crystal; functional; remark; result
rhombohedral AlF₃(101̄4) on a cubic RuSi(110) substrate; r2SCAN+rVV10; -; "work of separation (WoS) 0.54 J/m²; shortest nearest-neighbor distance across the interface 2.30 Å; interfacial dipole energy 1.09 eV"
Ca(001) on MgO(001) (rock salt structure); r2SCAN+rVV10; -; interlayer distance at the interface 2.87 Å
cubic HfB₁₂(110) on a cubic Y₂O₃(110) substrate; r2SCAN+rVV10; -; "shortest nearest-neighbor distance across the interface 1.48 Å; interfacial dipole energy 2.42 eV"
crystalline Zr₃Nb electrode on HfO₂, with 7 O/nm² at the interface; r²SCAN; a learned potential made the glass; "electrode work function (WF) after interface cleavage 3.893 eV; ideal work of separation with unrelaxed surfaces 3.597 J/m²"
In(101) on TiSi2(010) (C49 structure); r2SCAN+rVV10; -; "interfacial cleavage energy 1.54 J/m²; Wad (capped at 2γ_metal) 1.03 J/m²; contact angle 0 °; interlayer distance at the interface 2.07 Å"
rhombohedral BaTiO₃(112̄0) grown on tetragonal CuAlS₂(101); r2SCAN+rVV10 with HSE06 band edges; -; "barrier height for holes going from BaTiO₃ to CuAlS₂ -2.81 eV; barrier height for electrons going from CuAlS₂ to BaTiO₃ -2.28 eV"
F-43m InAs(110) on I-42d ZnSnSb2(110); r2SCAN+rVV10; -; "interfacial separation energy per unit area 1.31 J/m²; distance between the closest film and substrate atoms 2.43 Å; dipole at the interface 0.01 eV"
tetragonal PdHg(101) on a cubic ScSb(100) substrate; r2SCAN+rVV10; -; "work of separation (WoS) 1.52 J/m²; shortest nearest-neighbor distance across the interface 2.77 Å; ΔΦ (PdHg relative to ScSb) 0.47 eV"
WTeS on WS2; r2SCAN+rVV10 with HSE06 band edges; -; barrier height for electrons going from WS₂ to WTeS -0.569 eV
ZnMgS (18.75% Zn)/MgSSe (31.25% Se), strained to ZnSe (110); HSE06 + SOC; -; "barrier height for electrons going from Zn₀.₁₈₇₅Mg₀.₈₁₂₅S to MgS₀.₆₈₇₅Se₀.₃₁₂₅ 0.126 eV; barrier height for holes going from Zn₀.₁₈₇₅Mg₀.₈₁₂₅S to MgS₀.₆₈₇₅Se₀.₃₁₂₅ -0.250 eV; calculated band gap of Zn₀.₁₈₇₅Mg₀.₈₁₂₅S 4.116 eV; calculated band gap of MgS₀.₆₈₇₅Se₀.₃₁₂₅ 3.992 eV"
GdSi in contact with Si(100), with W segregation; r2SCAN with HSE06 band edges; "this method failed its lab check; 4f levels left out"; "ΦBn 0.43 eV; ΦBp 0.69 eV"
monoclinic HfZrO₄(001) [ferroelectric hafnia (100)] on a rhombohedral AlF₃(011̄2) substrate; r2SCAN+rVV10; -; "work of separation (WoS) 1.84 J/m²; shortest nearest-neighbor distance across the interface 1.83 Å; interfacial dipole energy -1.57 eV"